Calculated properties

compound	symmetry	theory	reflectance (450 nm) [%]	reflectance (550 nm) [%]	reflectance (633 nm) [%]	reflectance (650 nm) [%]
PdAuGa	#189	r²SCAN	61	62	60	60